First-principles data

r²SCAN-D4//ωB97X-D3(BJ) gives dissociative electron attachment to gas-phase Bi(NH2) giving NH2⁻ and Bi (remark: not checked against measurements) a thermodynamic threshold energy at 0 K of 1.43 eV.
r²SCAN+rVV10 predicts that an unsupported 6-cation-layer slab model of the (10-10) surface of α-Al2O3 (corundum, R-3c) (Miller indices referred to a 4.8 × 4.8 × 13.0 Å cell, clean surface) (remark: not checked against measurements; the k-mesh can miss a band edge) has an energy from the valence band maximum to the vacuum level (average of both surfaces) of 6.89 eV, an electron affinity averaged over both surfaces of 2.91 eV and a theoretical bandgap energy (counting any surface states) of 3.98 eV.